DFT results

formula & space group & case & functional & result \\
\hline
beta-ZnB4O7 & - & (100) slab, terminated by O over B, from the bulk band edges & HSE06 & E_vac − E_VBM 10.88 eV \\
Cu1 F1 Sr1 Te1 & P4/nmm, no. 129 & hydrogen interstitial & r²SCAN with HSE06 band edges & transition level ε(1+/0) measured from the VBM 0.62 eV; transition level ε(1+/0) measured down from the CBM 1.92 eV; transition level ε(0/1-) measured from the VBM 0.88 eV; transition level ε(0/1-) measured down from the CBM 1.67 eV \\